DFT results

- Mo3GeSi5 in #107: SevenNet-l3i5 (machine-learned potential) C44 103.0 GPa, ν (Hill average) 0.310, v_L (polycrystal) 6.978 km/s, transverse wave speed c_T in a polycrystalline solid 3.660 km/s, Debye temperature from elastic constants 505.8 K
- CClN in #107, at 1.5 GPa: rVV10 C44 -3.42 GPa
- Al3Ni4Ta in #123: PET-OMat-S (machine-learned potential) C44 118.5 GPa, ν (Hill average) 0.336, v_L (polycrystal) 5.545 km/s, transverse wave speed c_T in a polycrystalline solid 2.756 km/s, Debye temperature from elastic constants 396.1 K
- PdIr5 in #123: MACE-MPA-0 (machine-learned potential) C44 185.1 GPa, ν (Hill average) 0.286, v_L (polycrystal) 5.311 km/s, transverse wave speed c_T in a polycrystalline solid 2.909 km/s, Debye temperature from elastic constants 395.8 K